Simulation summary

At the r2SCAN level, Sc4CoNi2 (R-3m) shows a ΔEf of -0.32 eV per atom.
According to r2SCAN, Ca3Zn3In (C2/m) has a ΔEf of -0.33 eV per atom.
At the r2SCAN level, B19 Mg0.5Cd0.5 shows a ΔEf of -0.10 eV per atom. When MgCd (Pmma) is measured, the formation enthalpy is -16.3 kJ/mol for MgCd (B19).
At the r2SCAN level, La6PdCu (I4/mmm) shows a ΔEf of -0.23 eV per atom.
At the r2SCAN level, PbRu(PO4)2 (C2/m) shows a ΔEf of -1.94 eV per atom.
According to r2SCAN, Na3PuTi2S6 (C2/m) has a ΔEf of -1.68 eV per atom.
At the r2SCAN level, BiCmO2Cl2 (P4mm) shows a ΔEf of -2.34 eV per atom.
At the r2SCAN level, Au5Si2Bi2 (P-1) shows a ΔEf of 0.08 eV per atom.
At the r2SCAN level, MnPd5Cu4 (P4/mmm) shows a ΔEf of -0.22 eV per atom.
At the r2SCAN level, V2GeN (R-3m) shows a ΔEf of -0.79 eV per atom.
According to r2SCAN, Rh5Zn2SiB2 (P4/mbm) has a ΔEf of -0.56 eV per atom.
According to r2SCAN, Ni7Pd2As2 (P-1) has a ΔEf of -0.08 eV per atom.